compound & symmetry & system & theory & remark & result & measured \\
\hline
MnFeNi & #107 & +2.25% strain along [001], no Poisson relaxation & PBEsol & not the ground state & DOS within ~0.2 eV of E$_F$ 1.430 states/eV per atom; average band velocity magnitude at E$_F$ 2.193 10⁵ m/s; spin polarization P close to the Fermi level 48.14 %; maximum spin magnetic moment on a single atom 2.323 μ_B & - \\
Mg$_5$Au & #155 & - & PW91 & - & theoretical VBM–CBM gap 0.00 eV & - \\
ordered Hf$_{0.5}$Zr$_{0.5}$SSe & #164 & +1% uniaxial deformation along [1-100] & PBE+D3(BJ) & - & atomic volume 23.1 Å³ per atom & - \\
ordered Si$_{0.1}$Ge$_{0.9}$ & #44 & - & GFN1-xTB (tight binding) & without LO-TO splitting & highest phonon wavenumber at q = 0 (without LO–TO splitting) 308 cm⁻¹ & - \\
HfTaC$_2$ & #166 & - & PBE & - & D$_{calc}$ 13.42 g cm⁻³; mean nearest-neighbour (NN) spacing 2.266 Å; cell length a 3.221 Å; c lattice constant 15.84 Å; ⟨d$_{NN}$⟩ (Ta site, 6-fold coordination) 2.251 Å & Ta0.5Hf0.5C (alloy, rock salt, Fm-3m): density = 13.6 g/cm³ (X-ray diffraction) \\
Cr$_3$Ge & #221 & (111)-plane biaxial strain: -1.5% & MACE-MPA-0 (machine-learned potential) & - & atomic volume 12.1 Å³ per atom & - \\
SnWO5 & Pm & -1.5% biaxial strain in the (001) plane & PBEsol & doubtful & CBM effective mass 0.54 m_0 & - \\
PbSi$_3$CGe$_3$ & #160 & external pressure of 6 GPa & r2SCAN & - & cell length a 7.465 Å; c lattice constant 9.380 Å; D$_{calc}$ 5.737 g cm⁻³; mean nearest-neighbour (NN) spacing 2.154 Å; min. Si–1NN distance 1.971 Å; maximum first-shell bond length around silicon 1.971 Å & - \\
Y$_3$Sc$_2$InN$_6$ & #156 & - & PET-MAD-S 1.6 (machine-learned potential) & - & elastic stiffness coefficient c$_{44}$ 104.6 GPa; Hill-averaged Poisson ratio 0.220; longitudinal wave speed c$_L$ in a polycrystal 7.377 km/s; transverse acoustic velocity v$_T$ in polycrystalline form 4.421 km/s; Θ$_D$ (elastic) 616.3 K & - \\
cubic perovskite CsPbCl$_3$ & - & - & PET-OMat-S (machine-learned potential) & - & compression modulus 22 GPa & bulk modulus = 20.5 GPa (cubic perovskite, 323 K, adiabatic, from single-crystal constants, pulse ultrasonic elastic constants) \\
ordered Y$_3$Sc$_{0.5}$In$_{0.5}$N$_4$ & #12 & - & PET-MAD-S 1.6 (machine-learned potential) & - & E$_{form}$ -1.76 eV per atom & - \\
CdO & Fm-3m & - & MACE-MPA-0 (machine-learned potential) & - & longitudinal wave speed c$_L$ in a polycrystal 4.780 km/s; transverse acoustic velocity v$_T$ in polycrystalline form 2.318 km/s; Θ$_D$ (elastic) 325.0 K & Debye temperature = 255 K (NaCl type, 298 K, diffraction, X-ray Debye-Waller factors) \\
YAg$_2$B$_2$C & #139 & - & LAK & doubtful: it includes the strain energy of another functional's geometry & E$_{form}$ 0.03 eV per atom & - \\
CaGe$_2$ & #186 & - & MS2 & - & DOS within ~0.2 eV of E$_F$ 0.103 states/eV per atom & - \\
ordered ZnSe$_{0.5}$Te$_{0.5}$ & #47 & - & WC & doubtful & DOS within ~0.4 eV of E$_F$ 0.345 states/eV per atom & - \\
Zr$_2$N & #136 & +3.6% uniaxial deformation along [001] & optB88-vdW & - & DOS within ~0.2 eV of E$_F$ 0.553 states/eV per atom & - \\